{"formula": "zirconium atom replacing tungsten next to a missing selenium atom in a free-standing 2H-WSe2 monolayer", "xc": "hybrid DFT (HSE06)", "remark": "such sites, shapes and spins missed their lab check", "distance from the Zr atom to its nearest neighbour, Se (charge +1) [Å]": 2.64, "Bader charge of the Zr atom (charge +1) [e]": 1.75, "distance from the Zr atom to its nearest neighbour, Se (charge 0) [Å]": 2.63, "Bader charge of the Zr atom (charge 0) [e]": 1.73, "net spin moment (charge -1) [μB]": 1, "distance from the Zr atom to its nearest neighbour, Se (charge -1) [Å]": 2.61}
{"formula": "zinc blende ZnSe", "case": "Zr_Zn center", "xc": "DD-RSH-CAM", "distance from the Zr atom to its nearest neighbour, Se (charge +2) [Å]": 2.53, "displacement of the Zr atom from the lattice site (charge +2) [Å]": 0.09, "distance from the Zr atom to its nearest neighbour, Se (charge +1) [Å]": 2.58, "displacement of the Zr atom from the lattice site (charge +1) [Å]": 0.08, "distance from the Zr atom to its nearest neighbour, Se (charge 0) [Å]": 2.59, "displacement of the Zr atom from the lattice site (charge 0) [Å]": 0.01}